Simulation summary

[r2SCAN] amorphous InGaZnO4 of low density (4.75 g/cm³), O atom (bonded to 3 In and 1 Zn; 2.79 Å from the defect) at interstitial H (charge -1; as H on metal; nearest metals Ga at 1.7 Å, In at 2.0 Å, In at 2.4 Å, In at 3.2 Å and Ga at 3.4 Å) (remark: not checked against measurements; a learned potential made the glass; usually not the lowest form at this charge; without the cell's charged background, about 0.2 eV higher per unit of positive charge; with the core hole its sign may differ): initial-state O 1s binding-energy shift (relative to its element's mean in the defect-free film) = 0.21 eV, initial-state O 1s binding-energy shift (relative to the same atom without the defect) = -0.33 eV